- hydroxylated wurtzite ZnO(0001), with 5.6 bridging OH per nm², surface Zn atom (bonded to 3 O, and to N of the adsorbate; 1.6 Å below the adsorbate-free surface's top heavy atom) beside intact adsorbed aniline, coverage 0.92 per nm²: r2SCAN ΔSCF on r2SCAN+rVV10 geometries (remark: the slab has an unscreened polarization field; the slab's own field lowers the top's lines by roughly 0.2 eV against the substrate's; a bond of the surface opens) Zn 2p3/2 chemical shift referenced to the substrate's own Zn 2p3/2 line 0.19 eV, initial-state contribution to the Zn 2p3/2 core-level shift relative to the substrate peak 0.24 eV
- bare (100) face of MgO, Zn atom (bonded to 2 C, and to O of the surface) of intact adsorbed ZnEt2, coverage 0.71 per nm²: r2SCAN ΔSCF on r2SCAN+rVV10 geometries (remark: not checked against measurements) core-level Zn 2p3/2 binding-energy shift (relative to Zn bonded to 2 C in gaseous ZnEt2) -2.20 eV, initial-state part of the Zn 2p3/2 shift (relative to Zn bonded to 2 C in gaseous ZnEt2) -1.05 eV, final-state (screening) part of the Zn 2p3/2 shift (relative to Zn bonded to 2 C in gaseous ZnEt2) -1.15 eV
- bare, unpassivated amorphous InGaZnO4, surface Zn atom (bonded to 3 O; 1.2 Å below the adsorbate-free surface's top heavy atom) beside intact adsorbed SiMe3(NHSiMe3), coverage 0.86 per nm²: PBEsol ΔSCF on r2SCAN+rVV10 geometries (remark: its lab check passed, but had no case like this; one small patch, and a learned potential made the glass; a bond of the surface opens) Zn 2p3/2 chemical shift referenced to the substrate's own Zn 2p3/2 line 0.31 eV
- hydroxylated α-Al2O3(0001) (15.3 bridging OH/nm²), Zn atom (bonded to 2 C, and to O of the surface) of intact adsorbed ZnEt2, coverage 0.73 per nm²: PBEsol ΔSCF on r2SCAN+rVV10 geometries (remark: not checked against measurements) core-level Zn 2p3/2 binding-energy shift (relative to Zn bonded to 2 C in gaseous ZnEt2) -2.42 eV
- hydroxylated monoclinic HfO2(-111), with 2.3 terminal OH and 2.3 bridging OH per nm², Zn atom (in C2H5Zn; bonded to C, and to 2 O of the surface) of the adsorbed product of the step O-H* + ZnEt2 → O-ZnEt* + C2H6, coverage 0.76 per nm²: r2SCAN ΔSCF on r2SCAN+rVV10 geometries (remark: not checked against measurements; the product may have lower forms) core-level Zn 2p3/2 binding-energy shift (relative to Zn bonded to 2 C in gaseous ZnEt2) -1.58 eV, initial-state part of the Zn 2p3/2 shift (relative to Zn bonded to 2 C in gaseous ZnEt2) -0.58 eV, final-state (screening) part of the Zn 2p3/2 shift (relative to Zn bonded to 2 C in gaseous ZnEt2) -1.00 eV
- bare (110) face of RuAl, Zn atom (bonded to 2 C, and to 2 Ru of the surface) of intact adsorbed ZnMe2, coverage 1.00 per nm²: r2SCAN ΔSCF on r2SCAN+rVV10 geometries (remark: not checked against measurements; at best metastable, as a reacted form is lower) core-level Zn 2p3/2 binding-energy shift (relative to Zn bonded to 2 C in gaseous ZnMe2, after adding the adsorbate-free surface's work function) -2.71 eV, initial-state part of the Zn 2p3/2 shift (relative to Zn bonded to 2 C in gaseous ZnMe2, after adding the adsorbate-free surface's work function) 0.62 eV, final-state (screening) part of the Zn 2p3/2 shift (relative to Zn bonded to 2 C in gaseous ZnMe2, after adding the adsorbate-free surface's work function) -3.33 eV